Simulation summary

Task: estimate the DFT-r2SCAN result for MnHf5Sb2 [I4/mcm].
Answer: density of states within about 0.4 eV of the Fermi level 0.738 states/eV per atom, spin polarisation near the Fermi level 16.58 % and largest spin moment on one atom 2.190 μB

Task: estimate the TM result for the Os2PuSi2(1 0 0) surface [I4/mmm] (4.1 Å thick film) (remark: doubtful).
Answer: density of states within about 0.2 eV of the Fermi level 1.404 states/eV per atom, spin polarisation near the Fermi level 45.21 % and largest spin moment on one atom 4.952 μB